Crystal & System & Theory & Remark & BE(Ti 2p3/2) relative to the Fermi edge with single-line experimental calibration [eV] \\
\hline
clean TiN(100) & surface Ti atom (bonded to 5 N, and to N of the adsorbate; level with the adsorbate-free surface's top heavy atom; one of 3 alike) beside intact adsorbed Ta(NMe2)5, θ = 0.86 nm⁻² & r2SCAN ΔSCF on r2SCAN+rVV10 geometries & its lab check passed, but had no case like this; its calibration, in a metal, may not carry over & 454.92 \\
bare TiSi$_{2}$ (001) substrate (C54 phase) & surface Ti atom (bonded to 8 Si, and to C and Co of the adsorbate; level with the adsorbate-free surface's top heavy atom) beside reacted CoCp(CO)2 (split into C5H5Co (on Si and Ti), CO (on Ti) and CO (on Si and Ti)), θ = 0.64 nm⁻² & RPBE ΔSCF on r2SCAN+rVV10 geometries & its lab check passed, but had no case like this; the thin slab distorts; the surface is metastable, as it has a lower form; its calibration, in a metal, may not carry over; other products may be lower & 453.66 \\